Simulation summary

TeO2 in P43212, (001) surface, 9.3 Å film / MACE-MPA-0 (machine-learned potential) / surface energy per unit area 0.60 J/m²
chalcopyrite zinc tin diphosphide, (110) facet, 4.0-Å-thick slab / HSE06@PBE / computed energy band gap 1.84 eV [observed: ZnSnP2 (chalcopyrite, I-42d): band gap 1.45 eV (300 K, direct, undoped)]
Mg5S4Te in R-3m / DFT (PBE) (remark: doubtful: it includes the strain energy of another functional's geometry) / enthalpy of formation -1.23 eV atom⁻¹
W3MoS8 in P-6m2, vanadium at the Mo position, 1 out of 4 / r2SCAN+D3(BJ) / substitution energy E_sub 0.00 eV
GeSe (germanium(II) selenide), nanosheet, +0.75% in-plane biaxial strain / DFT-LDA / ionization potential (IP) 5.08 eV
tetragonal zirconium(IV) oxide, (100) facet, 5.4-Å-thick slab / DFT (PBEsol) / ionization potential (IP) 4.75 eV
LaZnSbO in P4/nmm / r2SCAN meta-GGA / computed minimum direct band gap 0.198 eV
BiSbSe3 in R3m / DFT-LDA / polycrystalline shear modulus in the Voigt-Reuss-Hill approximation 29.29 GPa / VRH Young's modulus 72.91 GPa / elastic stiffness coefficient c11 100.8 GPa / elastic stiffness coefficient c12 28.41 GPa / elastic stiffness coefficient c13 30.88 GPa / elastic stiffness coefficient c33 58.71 GPa
silver subfluoride (Ag2F) in P-3m1, (10-10) surface, 10.2 Å film / DFT (PBEsol) / surface energy per unit area 0.70 J/m²
RuSeTe in Pmn2_1, (100) facet, 5.9-Å-thick slab / DFT (PBE) / E_vac − EF 4.76 eV
GeSb2Te4 in R3m, sheet, 1 layer / r2SCAN+rVV10 / energy of cleavage 0.33 J/m²
W4SSe7 in P3m1, neutral S interstitial, 36-atom cell, from the pure elements / optB88-vdW (remark: doubtful: it includes the strain energy of another functional's geometry) / formation energy E_f 1.61 eV
Sn2SSe in R-3m, (11-20) surface, 8.3 Å film / optB86b-vdW / conduction band minimum below the vacuum level 3.93 eV
PtSe2 (platinum(IV) selenide), neutral Se vacancy in a sheet, calculated in a cell of 36 atoms / DFT (PBEsol) / thickness between the outermost atoms 2.627 Å / average outward displacement of the defect's nearest neighbors -0.023 Å / greatest distance moved by any host atom 0.077 Å
FeB4 (iron tetraboride) in Pnnm / MACE-MPA-0 (machine-learned potential) / enthalpy of formation -0.20 eV atom⁻¹
NaAlGe in P4/nmm / DFT (PBEsol) (remark: doubtful: it includes the strain energy of another functional's geometry) / enthalpy of formation -0.19 eV atom⁻¹
InAl3Sb4 in Pmm2 / DFT (PBEsol) / volume per atom 30.9 Å³/atom
Hf4Sn2SiGeO16 in P-4m2 / DFT (PBE) / enthalpy of formation -2.61 eV atom⁻¹
SnSi3 in R3m, neutral Sn vacancy, calculated in a cell of 28 atoms / DFT (PBEsol) / average outward displacement of the defect's nearest neighbors -0.598 Å / greatest distance moved by any host atom 0.761 Å
Al2AsSb in P3m1, (11-20) surface, 4.2 Å film / HSE06@PBE / computed energy band gap 2.33 eV
FePdSi2 in P2_1, (001) facet, 18.7-Å-thick slab / DFT-LDA (remark: doubtful: it includes the strain energy of another functional's geometry) / surface energy per unit area 2.21 J/m²
WP2 in C2/m, (100) surface, 14.8 Å film / PBE+rVV10L / D(E) averaged from about 0.2 eV below to about 0.2 eV above EF 0.420 states/eV per atom
ZB indium monoarsenide, neutral In vacancy, calculated in a cell of 32 atoms / DFT (PBE) / average outward displacement of the defect's nearest neighbors -0.353 Å / greatest distance moved by any host atom 0.353 Å
chalcopyrite zinc germanium diarsenide, Se at the As position, 1-in-16 doping, with +3% equibiaxial strain parallel to (001) / DFT (PBE) / computed HOMO-LUMO energy gap ΔEHL 0.000 eV